Calculated properties

1. low-density a-InGaZnO4 (ρ = 4.75 g/cm³), Zn atom (bonded to 4 O; 3.49 Å from the defect) at an O vacancy holding one H (charge -1; as H on metal; the missing O was bonded to 3 In; nearest metals In at 1.7 Å, In at 1.7 Å, In at 2.2 Å, Zn at 3.1 Å and Zn at 3.3 Å): r²SCAN (remark: not checked against measurements; a learned potential made the glass; it may ionize in a larger cell; metals trap two of the electrons, and in HSE06 such forms are almost never as stable as charge +1; without the cell's charged background, about 0.2 eV higher per unit of positive charge; with the core hole its sign may differ) initial-state Zn 1s core-level binding energy shift relative to the Zn average in the defect-free film 0.15 eV, Zn 1s BE shift (initial state only, same atom, defective minus pristine) -0.23 eV
2. wurtzite AlN, Cr at the Al position (Cr_Al), charge -2, spin 5/2, about C3v symmetry, nucleus: N with 4 Al at 1.88 to 1.90 Å, 3.22 Å from the atom with the most spin: HSE ¹⁴N Fermi contact hyperfine constant 1.84 MHz, ¹⁴N anisotropic hyperfine constant b (A∥ = a + 2b) 0.26 MHz, C_Q(¹⁴N) -0.14 MHz, quadrupole asymmetry parameter 0.00, site spin magnetisation (Voronoi-cell integration) 0.021 electrons, s-orbital spin population in the atom's PAW sphere 0.003 electrons
3. (10-14) surface of MnCl2, reaction Mn(CH3COO)2* → Mn vacancy + Mn(CH3COO)2(g) at a top Mn atom (originally bonded to 5 Cl), 1.58 nm² surface cell: rev-vdW-DF2//r2SCAN+rVV10 (remark: not checked against measurements) E_des of the etch product 2.39 eV
4. OH-terminated amorphous SiO2 (4.1 OH nm⁻²), band of the bend of OH bonded to Si (mixed with the motion of the slab's own bonds; the lower in wavenumber of 2 such; one mode per cell) at the reacting site before the step O-H* + Si(nPr)Cl3 → O-Si(nPr)Cl2* + HCl, cell area 1.5 nm²: rev-vdW-DF2 (remark: not checked against measurements; one small patch, and a learned potential made the glass; less sure, as it couples to atoms that were held) surface-normal component of the infrared intensity per cell 20 km/mol
5. B on W's site in amorphous Ru46W28N26, mean over sites: r²SCAN (remark: not checked against measurements; a learned potential made the glass; only 2 sites gave a value) substitution energy relative to bulk B and bulk W 1.27 eV
6. Si3N4, Si PKA, β-Si3N4 lattice, 182 atoms, T = 0 K, one run, 106 eV primary knock-on atom with 4 bonds to N, launched about 3° off [0001] at 31° to the vector to a bonded neighbour, aimed to miss the Si atom 2.9 Å ahead by 0.1 Å: HSE06 on r2SCAN geometries (remark: not checked against measurements) trajectory maximum of E_pot − E_pot(perfect crystal) 76.80 eV
7. alpha-Al2O3, Hf-Y pair (Hf_Al–Y_Al), in the q = -1 charge state: r²SCAN atoms-in-molecules (AIM) charge of one oxygen atom 3.6 Å from the defect's center -1.59 e, atoms-in-molecules (AIM) charge of one oxygen atom 3.8 Å from the defect's center -1.64 e, atoms-in-molecules (AIM) charge of one oxygen atom 4.8 Å from the defect's center -1.66 e
8. hexagonal MoP (No. 187), In solute, element-rich limits at μ_i = μ_i(pure element) or where a vacancy formation energy reaches zero, other compounds neglected: PBEsol on r2SCAN geometries (remark: not checked against measurements) equilibrium interstitial diffusion activation energy Q in the Mo-rich limit, measured from its lowest-energy site 7.89 eV, equilibrium interstitial diffusion activation energy Q in the P-rich limit, measured from its lowest-energy site 7.22 eV
9. pristine palladium (111) substrate, surface Pd atom (bonded to 9 Pd, and to N of the adsorbate; 0.1 Å above the adsorbate-free surface's top heavy atom; one of 4 alike) beside the adsorbed product of the step N2H4 → NH2* + NH2* (N2H4 dissociates at its N-N bond), adsorbed at an areal density of 0.95/nm²: r2SCAN+rVV10 (remark: the product may have lower forms) smallest bond length d(Pd–Pd) 2.71 Å, length of the longest palladium–palladium bond 2.86 Å, length of the Pd-N bond to the adsorbed species 2.05 Å
10. Si dangling bond back-bonded to three Si atoms near the HfO2/Si(001) interface, 0.7 Å into the Si from interface 2, the lower (001) face of Si against HfO2, total charge 0, reaction: Si-H + NH3 → Si-NH2 + H2: HISS (remark: one path at one site in one model; an end point may not be fully relaxed; more than one step, with one saddle converged; not checked against measurements) saddle-point energy measured from the neutral passivated site and a gas-phase NH3 molecule at infinite separation 0.74 eV
11. a-InGaZnO (In:Ga:Zn = 1:3:6), O atom (bonded to 2 Ga and 1 Zn; 2.96 Å from the defect) at interstitial H (charge -1; as H on metal; nearest metals Zn at 1.6 Å, Zn at 1.8 Å, Zn at 2.6 Å, Ga at 2.9 Å and Ga at 3.4 Å): LAK on r2SCAN geometries (remark: such values missed their lab check; a learned potential made the glass; usually not the lowest form at this charge; includes a lasting rearrangement of the glass; the sign means little, as η is near 1) ¹⁷O C_Q 3.67 MHz
12. a-InGaZnO (In:Ga:Zn = 4:1:1), O atom (bonded to 3 In and 1 Zn; 3.96 Å from the defect) at interstitial H (charge +1; as a hydroxyl; nearest metals Ga at 2.7 Å, In at 2.7 Å, In at 2.8 Å, In at 2.9 Å and In at 3.0 Å): HSE06 on r2SCAN geometries (remark: such values missed their lab check; a learned potential made the glass; includes a lasting rearrangement of the glass) ¹⁷O C_Q -4.18 MHz
13. fluorinated ZnO(10-10) (wurtzite) with F at 11.9 per nm², Si atom (bonded to 3 C and Cl) of intact adsorbed SiMe3Cl, adsorbed at an areal density of 0.75/nm²: r2SCAN on r2SCAN+rVV10 geometries (remark: the surface is metastable, as it has a lower form; at best metastable, as a reacted form is lower; a bond of the surface opens) ground-state Bader charge of Si 2.78 e, Bader charge of Si with the core hole (hole charge included) 1.83 e, Bader electron gain ΔN of the adsorbate in response to core ionization (overestimates the transferred charge) 0.09
14. magnesium and tantalum co-doped GaN, rocksalt phase, at 4.17% and 2.08% of the cation sites, respectively, fully relaxed, single Ga45Mg2TaN48 SQS: r2SCAN+rVV10 (remark: this method missed its lab check) energy above the wurtzite phase 791.2 meV per formula unit
15. aqueous species Bi(HSO4)(H2O)7²⁺, dodecahedral, singlet, ligand bound by 1 sulfuryl O, protonated at sulfuryl O; ligand, in any protonation state: sulfate: B3LYP-D4/C-PCM with 12 explicit outer waters average Bi–O bond length to the ligand's sulfuryl O atoms 2.585 Å, average Bi–OH₂ bond length 2.529 Å, number of solute–H···OH₂ hydrogen bonds to the outer waters 13, number of hydrogen bonds accepted from outer-sphere water molecules 4
16. slab of GaN with SiO2-covered polar faces, N atom (bonded to 1 Ge at 1.78 Å and 3 Ga at 2.04 to 2.06 Å; bonded to the added Ge; 1.3 Å into the GaN from the interface at the Ga face (0001) of GaN) at a Ga dangling bond (backed by three N) with Ge in place of the Ga (charge +2; 1.2 Å into the GaN from the interface at the Ga face (0001) of GaN) in a stack: HSE06 ΔSCF (remark: atoms' shifts narrowly missed their lab check; one small model of the interface) ΔBE(N 1s) vs. the interior average of defect-free GaN 1.68 eV